DFT results

HSE gives tetragonal BeZnO2 [I-42d] a calculated band gap of 4.59 eV.
HSE gives L10 CoPt [P4/mmm] (+1.2% uniaxial strain along [110]) a calculated band gap of 0.00 eV. When unstrained CoPt (phase not stated) is measured, the band gap is 0 eV (metallic, no gap).
WC predicts that tetragonal ScZrP [P4/nmm] has a calculated band gap of 0.00 eV.
HSE12s gives CuPt-ordered GaAlAs2 a calculated band gap of 1.84 eV.
DD-RSH-CAM gives ScInN2 [R3m] (-0.5% biaxial strain in the (0001) plane) a calculated band gap of 2.34 eV.
rev-vdW-DF2 gives trigonal Nb5TiCN5 [P3m1] a calculated band gap of 0.00 eV.
GGA-PBEsol gives CuSO4 [I-4] (remark: doubtful: the cells may be in different spin or electronic states, so their differences needn't come from the stated change) a calculated band gap of 0.37 eV.
HISS gives tetragonal Cu4Si [I4/m] (+2.25% uniaxial strain along [001], other dimensions held) a calculated band gap of 0.00 eV.